Task: estimate the r2SCAN+rVV10 with HSE06 band edges result for monolayer MoSSe (S side down) on NiTe2 (remark: this method failed a lab check: a barrier's change between two contacts, against spectra).
Answer: Schottky barrier Φn 0.396 eV and Schottky barrier Φp 1.551 eV

Q: What does r2SCAN with hybrid band edges give for the a-Y0.6Si0.4O1.7/SiGe heterojunction (remark: a learned potential made the glass; this method failed its lab check)?
A: The electron tunneling barrier is 2.466 eV and the hole tunneling barrier is 3.56 eV.